Calculated properties

| compound | space group | functional | result |
|---|---|---|---|
| tetragonal EuHBr | P4/nmm, tetragonal | r2SCAN meta-GGA | formation energy from the elements -1.56 eV atom⁻¹ |
| monoclinic CoFe2Se4 | C2/m, monoclinic | r2SCAN meta-GGA | maximum on-site magnetic moment 2.90 Bohr magnetons; magnetization 0.00 T; magnitude of the spin polarisation P at the Fermi energy 0.0 % |
| K2Na5O2Br2Cl | I4/mmm | r2SCAN meta-GGA | mass density 2.64 g/cc; cohesive energy per atom 3.06 eV atom⁻¹ |
| orthorhombic Tl2UO4 | Cmce, orthorhombic | HSE06 hybrid DFT | computed smallest direct gap 3.51 eV |
| orthorhombic Li2BaI4 | Pnma, orthorhombic | r2SCAN+rVV10 | net spin moment 0.00 μB/atom |
| monoclinic ZnCr2O7 | C2/c, monoclinic | r2SCAN+U | formation energy from the elements -1.60 eV atom⁻¹ |
| orthorhombic MoNiAs | Pnma, orthorhombic | r2SCAN meta-GGA | atomic volume 13.5 Å³/atom |
| MgO: MgO with 2 B and 1 C added, and 1 Mg removed, in charge state −2, structure d4982d | - | Our DFT code (PBEsol) | energy difference ΔE with respect to the starting configuration -2.06 eV |
| rhombohedral CuAlS2 | R3m, rhombohedral | HSE06+D3 | formation energy from the elements -0.83 eV atom⁻¹ |
| trigonal PbGaNbO6 | P312, trigonal | r2SCAN+rVV10 | computed bandgap 1.87 eV |
| vacant four-coordinate lattice site next to Ge in ZrO2 at a chemical potential offset Δμ(O) = −3 eV | - | VASP (PBEsol, Makov-Payne) | trap depth of the first electron 1.14 eV; E_opt of the first trapped electron 2.92 eV |
| SnS, doped with 10^19.3 cm⁻³ Na, grown at 650 °C with anion share 1 | - | Our DFT code (r2SCAN) | log₁₀ of the valence-band hole concentration in cm⁻³ 20.34; acceptor ionization energy 0.00141 eV; base-10 logarithm of the compensating charge per cubic centimeter 14.79; chemical potential excess over saturation -0.383 eV |
| tetragonal YBi(PO4)2 | I-4m2, tetragonal | r2SCAN meta-GGA | self-trapped hole (STH) binding energy 0.34 eV; energy of the self-trapped hole level above the valence band maximum 1.41 eV |
| tetragonal CdSO4 | I41/a, tetragonal | r2SCAN meta-GGA | net spin moment 0.00 μB/atom |
| tetragonal TlAlTe2 | I4/mcm, tetragonal | r2SCAN+rVV10 | formation energy from the elements -0.55 eV atom⁻¹ |
| tetragonal CsAcMo2O8 | I4/m, tetragonal | r2SCAN meta-GGA | stabilization energy due to electron self-trapping 0.84 eV; self-trapped electron level depth 1.96 eV; depth of the small electron polaron state localised on molybdenum 1.96 eV |